With r2SCAN+rVV10, we obtain for ScGaO3 (P63cm) an energy separation to the next conduction band at the CBM of 1.13 eV, a closest approach in energy of the top valence band to the next lower band around the VBM of 0.00 eV, a smallest principal effective mass of holes of 1.64 mₑ, a mh* along the heaviest direction of 4.21 mₑ, an energy separation between the VBM and the opposite-spin valence band edge of 0.00 eV and an energy separation between the highest and second-highest valence bands at the VBM k-point of 0.09 eV.
Calculations on Ca2HgZnS4 (I-42m, tetragonal) with r2SCAN meta-GGA yield an energy separation to the next conduction band at the CBM of 1.72 eV, a closest approach in energy of the top valence band to the next lower band around the VBM of 0.00 eV, a smallest principal effective mass of holes of 2.03 mₑ, a mh* along the heaviest direction of 3.73 mₑ, an energy separation between the VBM and the opposite-spin valence band edge of 0.00 eV and an energy separation between the highest and second-highest valence bands at the VBM k-point of 0.00 eV.
With r2SCAN meta-GGA, we obtain for Ba3GeO5 (I4/mcm) an energy separation to the next conduction band at the CBM of 0.71 eV, a closest approach in energy of the top valence band to the next lower band around the VBM of 0.00 eV, a smallest principal effective mass of holes of 0.94 mₑ, an energy separation between the VBM and the opposite-spin valence band edge of 0.00 eV and an energy separation between the highest and second-highest valence bands at the VBM k-point of 0.00 eV.
With r2SCAN+rVV10, we obtain for HgBe2Se3 (Fdd2) an energy separation to the next conduction band at the CBM of 0.51 eV, a closest approach in energy of the top valence band to the next lower band around the VBM of 0.00 eV, a smallest principal effective mass of holes of 0.33 mₑ, a mh* along the heaviest direction of 4.59 mₑ, an energy separation between the VBM and the opposite-spin valence band edge of 0.00 eV and an energy separation between the highest and second-highest valence bands at the VBM k-point of 0.05 eV.